rutile SnO2 (P42/mnm), Fe on Sn's site, charge -1, 5 unpaired electrons / HSE / on-site IFC of Fe (softest axis): 10.8 eV/Å² / Fe self-force constant in the principal direction of intermediate stiffness: 11.8 eV/Å² / on-site force constant of Fe along the stiffest direction: 18.0 eV/Å²